Calculated properties

orthorhombic Ga$_{2}$InN$_{2}$As (Imm2), (001)-plane biaxial strain: +1.5% | DFT-HSE06 | V/N 16 Å^3/atom
Y2ZrAs3 (I4/mmm) | DFT (LDA) | V/N 22 Å^3/atom
cubic Al$_{8}$Au$_{3}$Ni (Pm-3m) | PET-OMat-S (machine-learned potential) | V/N 18 Å^3/atom
tetragonal AlTi (P4/mmm) | OFR2 | V/N 16 Å^3/atom
Ba2RuRhSi2 (P-4m2) | PET-MAD-S 1.6 (machine-learned potential) | V/N 26 Å^3/atom
YTaAs (I4/mmm), +0.75% biaxial strain in the (001) plane | PET-OMAD-S (machine-learned potential) | V/N 20 Å^3/atom
orthorhombic Cd$_{2}$Mg$_{2}$Cs$_{4}$AsP$_{3}$ (Fmm2) | DFT-PBEsol | V/N 29 Å^3/atom
tetragonal Ga$_{2}$HgPdLa (I-4m2) | DFT (LDA) | V/N 20 Å^3/atom
Ti2PtPdGa2 (P-6m2), at 16 GPa | PET-MAD-S 1.6 (machine-learned potential) | V/N 14 Å^3/atom
tetragonal GaAg$_{3}$Eu (I4mm) | PBEsol+U | V/N 21 Å^3/atom
rhombohedral Pt$_{2}$Mo$_{3}$Ta$_{3}$ (R32) | DFT-PBEsol | V/N 16 Å^3/atom
tetragonal Ru$_{2}$SiP (P4/mmm) | DFT-r2SCAN | V/N 13 Å^3/atom